Computed values

Q: What does SevenNet-l3i5 (machine-learned potential) give for MgCd<sub>2</sub>Zn<sub>3</sub>Te<sub>6</sub> (magnesium cadmium zinc telluride) in P3m1, #156?
A: The compression modulus is 38 GPa.

Q: What does DFT (PBEsol) give for Mn2FePtNi8 in Cm (+1.6% biaxial strain in the (100) plane, other dimensions held)?
A: The density of electronic states g(E) within roughly 0.4 eV on either side of the Fermi level is 0.914 states/eV per atom, the spin polarization around the Fermi energy is -9.84 %, the maximum local spin moment is 3.312 μ_B, the strain energy is 8.665 meV/atom and the mean in-plane stress (negative in compression) is 7.493 GPa.

Q: What does DFT-LDA give for Br<sub>2</sub>ISn in C2/m, #12 ((001) biaxial strain, ε = -2%)?
A: The volume per atom is 35 A^3/atom.

Q: What does LDA (VWN) give for S<sub>3</sub>SeV<sub>2</sub> in P3m1, #156?
A: The magnetic moment per atom is 0.0 μ_B/atom.

Q: What does r2SCAN meta-GGA give for cotunnite HfO<sub>2</sub> in Pnma, #62 ((001) biaxial strain, ε = -3%) (remark: doubtful)?
A: The harmonic average of the effective mass of holes over crystal directions is 0.982 m_0.

Q: What does HSE06 hybrid DFT give for Rh<sub>4</sub>PtSi<sub>2</sub> (rhodium platinum silicide) in R-3m, #166 (remark: without LO-TO splitting)?
A: The highest optical phonon frequency at Γ is 328 cm^-1.

Task: estimate the r2SCAN meta-GGA result for In<sub>4</sub>SSe in R-3m, #166 (under an applied pressure of 1 GPa).
Answer: ΔV/V<sub>0</sub> -3.162 %

Task: estimate the MACE-MPA-0 (machine-learned potential) result for V<sub>2</sub>MoTiN<sub>4</sub> (vanadium molybdenum titanium nitride) in P-6m2, #187.
Answer: volume per atom 9 A^3/atom